{"compound": "104° asymmetric (2 -3 5)/(-1 0 -1) grain boundary in NiSi (structure type MnP) decorated with O interstitials", "system": "position 3 in the MLIP stability order of 156 sites (most stable = 1), coverage of 0.79 solute atoms per nm²", "method": "DFT (PBEsol)", "remark": "not checked against measurements; the solute changed the boundary's structure; may depend on the cell's size", "segregation energy E_seg referenced to the lowest-energy site in bulk NiSi (negative = favorable) [eV]": -2.08}